Computed values

We ran PBEsol ΔSCF on r2SCAN+rVV10 geometries on a Cl atom (in Cl4Ta; bonded to Ta, and to Hf of the surface; one of 2 alike) of reacted TaCl5 (split into Cl4Ta (on Hf and O) and Cl (on Hf)) on bare monoclinic HfO2(001) (coverage 0.95 per nm²) (remark: not checked against measurements; the surface is metastable, as it has a lower form; other products may be lower) and found that its Cl 2p3/2 CLS relative to gas-phase TaCl₅ (Cl bonded to Ta, averaged over 5 atoms) is -1.31 eV.